DFT results

Formula & Space group & System & Theory & Result \\
\hline
rhombohedral AgScS$_{2}$ & R3m, No. 160 & - & Boltzmann equation in r2SCAN+rVV10 & mean ratio of phonon line width to phonon frequency at room temperature (DFT-BTE, r2SCAN) 29.77 % \\
Si2BP & R3m & temperature: 300, grain: 20 & Boltzmann equation in r2SCAN & mean ratio of phonon line width to phonon frequency at room temperature (DFT-BTE, r2SCAN) 0.47 %; relative coherence contribution to the lattice thermal conductivity at room temperature (BTE, r2SCAN) 0.12 % \\
Ba3CoO5 & P4/ncc & temperature: 300, grain: 50 & Boltzmann equation in r2SCAN & mean ratio of phonon line width to phonon frequency at room temperature (DFT-BTE, r2SCAN) 5.59 %; relative coherence contribution to the lattice thermal conductivity at room temperature (BTE, r2SCAN) 37.55 % \\
trigonal La$_{2}$GeH$_{2}$ & P$\bar{3}$m1, No. 164 & temperature: 300 & Boltzmann equation in r2SCAN & mean ratio of phonon line width to phonon frequency at room temperature (DFT-BTE, r2SCAN) 3.34 %; relative coherence contribution to the lattice thermal conductivity at room temperature (BTE, r2SCAN) 1.29 % \\
trigonal nickel hexachlorostannate & P$\bar{3}$1c, No. 163 & - & Boltzmann equation in r2SCAN+rVV10 & mean ratio of phonon line width to phonon frequency at room temperature (DFT-BTE, r2SCAN) 1.66 % \\
Al2GeO5 & I41/amd & - & Boltzmann equation in r2SCAN & mean ratio of phonon line width to phonon frequency at room temperature (DFT-BTE, r2SCAN) 8.60 % \\